Calculated properties

In(NO2)Cl2 (Imm2) by rev-vdW-DF2 -> ρ 3.22 g/cc
2H-cadmium diiodide by r²SCAN+D4 -> ρ 5.53 g/cc, signed distance to the hull of all other phases (positive above) -80 meV atom⁻¹; vs measured: density 5.67 g/cm³ (α (C6))